Simulation summary

[r2SCAN+rVV10 shifted to the HSE06 gap] KTlPb2Cl8 (P2/m): zero-frequency electronic refractive index = 1.97, high-frequency dielectric constant = 3.87, real refractive index (589 nm) = 2.09, Δn (long-wavelength limit) = 0.076, birefringence value (Δn) at λ = 589 nm = 0.148, energy at which direct absorption first reaches 1 per micrometre = 2.50 eV
[r2SCAN shifted to the HSE06 gap] Ca3ZnON2 (P4/mmm): zero-frequency electronic refractive index = 2.25, high-frequency dielectric constant = 5.06, real refractive index (589 nm) = 2.42, Δn (long-wavelength limit) = 0.394, birefringence value (Δn) at λ = 589 nm = 0.546, energy at which direct absorption first reaches 1 per micrometre = 2.82 eV